DFT results

compound	system	theory	remark	result
hydrogen at the coincidence interface joining Ru(0001) to a graphene bilayer	area per solute 0.82 nm², commensurate at 13:16 surface cells, twist angle of 13.9°, in-plane strains of -1% and -1% in the graphene	r²SCAN+rVV10	the same calculation in r2SCAN missed its lab check; an idealized interface, with no sites tried inside the graphene	Rice-Wang ΔW_sep per solute, solute retained on the cleaved Ru surface (< 0 embrittling) -0.48 eV; ΔW_sep (solute on the Ru fracture surface) -0.09 J/m2
H at the Ir(111)/TiN(001) coincidence interface	1 solute per 1.02 nm², 16:11 surface unit cell match, twist angle 4.3°, TiN strain 3.6% and 0.3%	r²SCAN	this method missed its lab check; an idealized interface, with no sites tried inside the TiN	Rice-Wang ΔW_sep per solute, solute retained on the cleaved TiN surface (< 0 embrittling) 0.01 eV; ΔW_sep (solute on the TiN fracture surface) 0.00 J/m2
P segregated at the Σ7 (321)[1̄11] symmetric tilt grain boundary in fcc Rh	solute concentration at the boundary of 1 atom/0.81 nm²	PBEsol	only its sign in r2SCAN was checked against measurements	change in Griffith work of interfacial separation per solute atom (Rice-Wang, negative if embrittling), solute at the energetically preferred site on either fracture surface -0.91 eV
interfacial Ru in the coincidence cell of Cu(111) on Ta-terminated trigonal Ta₂N(0001)	1 solute per 0.72 nm², 13:9 surface unit cell match, twist angle 13.9°, Ta₂N strain -1.2% and -1.2%	RPBE	the same calculation in r2SCAN missed its lab check; an idealized interface, with no sites tried inside the Ta2N; the conductor would break within itself first	Rice-Wang ΔW_sep per solute, solute retained on the cleaved Ta₂N surface (< 0 embrittling) -0.32 eV
B at the Ru(0001)/Si-terminated 3C-SiC(111) coincidence interface	1 solute per 0.76 nm², 4:3 surface unit cell match, twist angle 30°, SiC strain 1.4% and 1.4%	PBEsol	the same calculation in r2SCAN missed its lab check; an idealized interface, with no sites tried inside the SiC; a lower, rearranged form isn't counted; includes a transfer of charge that parted faces wouldn't have	Rice-Wang ΔW_sep per solute, solute retained on the cleaved SiC surface (< 0 embrittling) -0.29 eV
interfacial Ni in the Cu(111)/Ta-TaN(0001) coincidence interface (Ta-terminated TaN, WC structure type)	1 solute per 0.66 nm², 4:3 surface unit cell match, twist angle 30°, TaN strain -0.6% and -0.6%	r²SCAN	this method missed its lab check; an idealized interface, with no sites tried inside the TaN; the host has moments that may be an artifact; the conductor would break within itself first	Rice-Wang ΔW_sep per solute, solute retained on the cleaved TaN surface (< 0 embrittling) 0.02 eV; ΔW_sep (solute on the TaN fracture surface) 0.00 J/m2
H at the Σ3 (112)[1-10] symmetric tilt grain boundary in fcc Ir	one solute atom per 0.72 nm²	PBEsol	only its sign in r2SCAN was checked against measurements	change in Griffith work of interfacial separation per solute atom (Rice-Wang, negative if embrittling), solute at the energetically preferred site on either fracture surface -1.13 eV
B substituting for Si at the Σ9 (221)[1-10] symmetric tilt grain boundary in fluorite CoSi2	one solute atom per 1.27 nm²	RPBE	not checked against measurements	change in Griffith work of interfacial separation per solute atom (Rice-Wang, negative if embrittling), solute at the energetically preferred site on either fracture surface 0.20 eV
Ni at the fcc Ag Σ9 (221)[11̄0] symmetric tilt GB	solute concentration at the boundary of 1 atom/0.76 nm²	RPBE	only its sign in r2SCAN was checked against measurements	change in Griffith work of interfacial separation per solute atom (Rice-Wang, negative if embrittling), solute at the energetically preferred site on either fracture surface 0.05 eV
Cl segregated at the Σ7 (321)[1̄11] symmetric tilt grain boundary in fcc Cu	solute concentration at the boundary of 1 atom/0.96 nm²	r²SCAN	only its sign was checked against measurements	change in Griffith work of interfacial separation per solute atom (Rice-Wang, negative if embrittling), solute at the energetically preferred site on either fracture surface -3.05 eV; work of separation with solute minus that without, per area (solute at the most stable site of either fracture surface) -0.51 J/m2
interfacial B in the Rh(111)/N-TaN(0001) coincidence interface (N-terminated TaN, WC structure type)	1 solute per 1.00 nm², 16:13 surface unit cell match, twist angle 13.9°, TaN strain 1.5% and 1.5%	RPBE	the same calculation in r2SCAN missed its lab check; an idealized interface, with no sites tried inside the TaN; the fracture surfaces are metastable	Rice-Wang ΔW_sep per solute, solute retained on the cleaved Rh surface (< 0 embrittling) -0.03 eV
Cl replacing Al at the Σ9 (221) symmetric tilt boundary about [11̄0] in CsCl-type RuAl	solute concentration at the boundary of 1 atom/0.80 nm²	r²SCAN	not checked against measurements	change in Griffith work of interfacial separation per solute atom (Rice-Wang, negative if embrittling), solute at the energetically preferred site on either fracture surface -3.94 eV; work of separation with solute minus that without, per area (solute at the most stable site of either fracture surface) -0.79 J/m2; FS segregation energy of the solute from a substitutional site in bulk RuAl, minimum-energy site on either fracture surface (negative = bound) -5.13 eV